Calculated properties

| Formula | Symmetry | System | Method | Nuclear quadrupole coupling constant of ¹¹B [MHz] | η_EFG | net unpaired spin inside the atomic Voronoi polyhedron [electrons] | Atomic s spin population ρs (PAW sphere) [electrons] | net p-electron spin within the atom's projector augmented-wave sphere [electrons] |
|---|---|---|---|---|---|---|---|---|
| h-BN | P63/mmc | vacancy of B, at the measured lattice, charge -1, spin 1, about D3h symmetry, nucleus: B with 3 N at 1.44 to 1.45 Å, 3.77 Å from the atom with the most spin, mean of 6 alike | DFT-HSE06 | 3.70 | 0.07 | 0.004 | 0.001 | 0.002 |